Crystal  Symmetry  Theory  Result
C22H12Br4FeO2S16  P1  r²SCAN+rVV10  μ_0M_s 0.064 T; spin polarization P at the Fermi energy -47 %
Ag2NbF8  C2/m, #12  r²SCAN+rVV10  μ_0M_s 0.074 T; spin polarization P at the Fermi energy -100 %
Li2MnV2S6  C2/m, #12  r2SCAN  μ_0M_s 0.43 T; spin polarization P at the Fermi energy 100 %
Y5Sc5Si6  Amm2, #38  r2SCAN  μ_0M_s 0.019 T; spin polarization P at the Fermi energy 2 %
AmCl4  P-1, #2  r²SCAN+rVV10  μ_0M_s 0.50 T
La2CoRh4P3  P-4m2, #115  r2SCAN  μ_0M_s 0.17 T; spin polarization P at the Fermi energy -19 %
TlCrVCl6  P-31c  r²SCAN+U+rVV10  μ_0M_s 0.29 T
Mn6OF11  C2, #5  r²SCAN+U  μ_0M_s 0.46 T
Sc12Fe6Sb  Im-3  r2SCAN  μ_0M_s 0.23 T; spin polarization P at the Fermi energy -22 %
Ti2VS6  P-1, #2  r²SCAN+rVV10  μ_0M_s 0.069 T; spin polarization P at the Fermi energy 95 %
Eu2SiSe4  P21/m, #11  r²SCAN+rVV10  μ_0M_s 0.88 T
NaLi2PuBr6  R3, #146  r²SCAN+rVV10  μ_0M_s 0.21 T
LaY14Sc  P4/mmm, #123  r2SCAN  μ_0M_s 0.003 T; spin polarization P at the Fermi energy 15 %
Bi2CuMnSe5  Cmc21  r²SCAN+rVV10  μ_0M_s 0.22 T; spin polarization P at the Fermi energy 98 %
NaLi3MnN3  R-3, #148  r2SCAN  μ_0M_s 0.13 T; spin polarization P at the Fermi energy 100 %
RhPdPt  P3m1, #156  r2SCAN  μ_0M_s 0.41 T; spin polarization P at the Fermi energy -3 %